- cubic LiMg3 (#225), ion: H, by: interstitial, directions: 3: a learned potential (on structures that it relaxed and DFT didn't) energy barrier for interstitial hydrogen migration in three dimensions from a machine-learned interatomic potential 0.09 eV
- DyMg3 (Fm-3m), ion: H, by: interstitial, directions: 3: a learned potential (on structures that it relaxed and DFT didn't) energy barrier for interstitial hydrogen migration in three dimensions from a machine-learned interatomic potential 0.33 eV